DFT results

| crystal | symmetry | case | method | remark | result |
|---|---|---|---|---|---|
| 1T-VS2 | P-3m1 | - | BEEF-vdW | doubtful: it relaxed to a cell whose proportions differ from the given one's by over 8% | density of states within about 0.4 eV of the Fermi level 0.577 states/eV per atom; spin polarisation near the Fermi level 9.67 %; largest spin moment on one atom 0.638 μB |
| SrRuGe3 | P63/mmc | - | r²SCAN | doubtful: the average over energy may be far from the value at the Fermi level itself, and can even change the other way | density of states within about 0.4 eV of the Fermi level 0.354 states/eV per atom |
| Rh7Al | Fm-3m | Au-for-Rh substitution (next to 2 Al and 10 Rh), 1 in 28 | LDA | - | density of states within about 0.4 eV of the Fermi level 1.030 states/eV per atom |
| HfNbSe2Te2 | Cm | - | r2SCAN+rVV10 | doubtful: the average over energy may be far from the value at the Fermi level itself, and can even change the other way | density of states within about 0.4 eV of the Fermi level 0.481 states/eV per atom |
| RhAg2Zn3 | P4/mmm | - | rev-vdW-DF2 | - | density of states within about 0.4 eV of the Fermi level 0.267 states/eV per atom |
| Sc3Co2In4 | P-6 | Rh-for-Co substitution (6-fold site), 1 in 6 | PBEsol | - | density of states within about 0.4 eV of the Fermi level 0.586 states/eV per atom; spin polarisation near the Fermi level -8.56 %; net spin moment of the cell 0.734 μB; largest spin moment on one atom 0.597 μB |
| Mn3Co2Pt2Ni5 | Pm | - | r2SCAN+rVV10 | - | density of states within about 0.4 eV of the Fermi level 0.613 states/eV per atom; spin polarisation near the Fermi level -39.25 %; largest spin moment on one atom 3.780 μB |
| Ta3Ru4Al | P4/mmm | - | HSE06 | - | density of states within about 0.4 eV of the Fermi level 0.369 states/eV per atom |
| Ba7Al13 | P-3m1 | Hg-for-Al substitution (11-fold site), 1 in 26 | HSE06 | - | density of states within about 0.4 eV of the Fermi level 0.383 states/eV per atom |
| Heusler Ni2CuSb | - | neutral vacant Ni site, 32-atom cell | PBEsol | - | density of states within about 0.4 eV of the Fermi level 0.531 states/eV per atom |
| Ba2PtInO6 | Fm-3m | - | SCAN+rVV10 | - | density of states within about 0.4 eV of the Fermi level 0.572 states/eV per atom |
| ZrPtZn2 | F-43m | Al-for-Zn substitution (next to 4 Pt and 4 Zn), 1 in 16 | HSE06 | - | density of states within about 0.4 eV of the Fermi level 0.219 states/eV per atom |
| Zr3Pd4Sb4 | P1 | neutral vacant Zr site (8-fold site), 33-atom cell | r2SCAN+SOC | - | density of states within about 0.4 eV of the Fermi level 0.438 states/eV per atom |
| L12 Ni3Ge | Pm-3m | Re-for-Ni substitution, 1 in 24 | HSE06 | - | density of states within about 0.4 eV of the Fermi level 0.452 states/eV per atom |
| IrAl3 | P63/mmc | - | LDA (VWN) | - | density of states within about 0.4 eV of the Fermi level 0.229 states/eV per atom |
| MgGa | P-6m2 | Si substituting for Ga, 1 in 18 | HSE06 | doubtful | density of states within about 0.4 eV of the Fermi level 0.305 states/eV per atom |
| BaAuGe | P63/mmc | neutral Au on the Ge site, 24-atom cell | PBEsol | - | density of states within about 0.4 eV of the Fermi level 0.627 states/eV per atom |
| Sr2RhAuN | P4/mmm | O substituting for N, 1 in 6 | HSE06 | - | density of states within about 0.4 eV of the Fermi level 0.312 states/eV per atom |
| La2AgSi | P21/m | neutral Ag vacancy, 32-atom cell | LDA | - | density of states within about 0.4 eV of the Fermi level 1.008 states/eV per atom |
| Ni6AuIn3Sn2 | Pmm2 | - | mBEEF | - | density of states within about 0.4 eV of the Fermi level 0.597 states/eV per atom |
| CuTiGe | I4/mmm | Bi-for-Ge substitution, 1 in 18 | SG4 | - | density of states within about 0.4 eV of the Fermi level 0.428 states/eV per atom |
| TaSnSe2 | P63/mmc | neutral B at an interstitial site, 32-atom cell | r²SCAN | doubtful: the cells may differ in a second way, such as a distortion that only some of them made, so their differences needn't come from the stated change | density of states within about 0.4 eV of the Fermi level 0.216 states/eV per atom |
| ZrTaSeTe3 | P3m1 | - | rMS-RPBEl | - | density of states within about 0.4 eV of the Fermi level 0.425 states/eV per atom |
| SrMgInAl2 | Imm2 | Ba-for-Sr substitution, 1 in 9 | r2SCAN+SOC | - | density of states within about 0.4 eV of the Fermi level 0.273 states/eV per atom |